Calculated properties

Q: What does PBEsol give for α-GeTe (R3m) ((11-20) plane strained biaxially by +0.8%)?
A: The total energy per atom referenced to zero strain is 0.910 meV/atom and the direction-averaged in-plane stress σ_ip (positive for tension) is 0.748 GPa.

Task: estimate the PET-OMat-S+D3(BJ) (machine-learned potential) result for corundum-type In2O3 ((11-20) plane strained biaxially by +1%).
Answer: total energy per atom referenced to zero strain 1.795 meV/atom and direction-averaged in-plane stress σ_ip (positive for tension) 2.170 GPa

Q: What does HSE06@PBE give for Cd2Hg2Cl3I5 (Pmm2) (+2% biaxial strain in the (001) plane)?
A: The calculated band gap is 2.07 eV.

Q: What does MACE-MPA-0 (machine-learned potential) give for rhombohedral Y2AlGaO6 (R3)?
A: The compression modulus is 121 GPa.

Q: What does rev-vdW-DF2 give for hexagonal B2NP (P-6m2)?
A: The volume is 13.2 Å³/atom.

Task: estimate the GFN1-xTB (tight binding) result for trigonal In2PAs (P3m1) ((0001) plane strained biaxially by +3%).
Answer: total energy per atom referenced to zero strain 14.57 meV/atom and direction-averaged in-plane stress σ_ip (positive for tension) 2.824 GPa

Q: What does CHGNet 0.3.0 (machine-learned potential) give for rhombohedral AgBiSeTe (R3m) ((11-20) plane strained biaxially by +1.2%)?
A: The volume is 32.6 Å³/atom.

Q: What does PBE give for tetragonal SnSi3 (P-4m2) ((001) plane strained biaxially by +1.5%)?
A: The volume is 24.3 Å³/atom.

Task: estimate the PBE result for monoclinic Ti2ZrMoSi4 (Pm) (-2% uniaxial deformation along [001]) (remark: doubtful: the cell may not be fully relaxed).
Answer: lattice parameter a 5.072 Å, cell parameter along the b axis 3.742 Å, density ρ 5.368 g/cm^3 and average lateral strain 0.619 %

Task: estimate the PBE result for CuGe2 (I4/mmm) (remark: doubtful: it includes the strain energy of another functional's geometry).
Answer: ΔE (vs. Fmmm phase) 133.7 meV/atom

Q: What does HSE06@PBE give for rhombohedral SrCaSTe (R3m) (+2% uniaxial deformation along [0001])?
A: The calculated band gap is 2.36 eV.

Task: estimate the PET-OMat-S (machine-learned potential) result for trigonal Co2NCl (P3m1).
Answer: volume 12.9 Å³/atom